Calculated properties

the reaction Ru(EtCp)(dmpd)* → Ru(CH3C(CH)CHC(CH2)CH3)(EtCp)* + H* on Ru(0001), dmpd: 2,4-dimethylpentadienyl / r2SCAN+rVV10//rev-vdW-DF2 (remark: this method puts whole depositions too far uphill; an adsorbed state has a lower form, perhaps behind a barrier) / reaction energy (each species adsorbed separately) -3.11 eV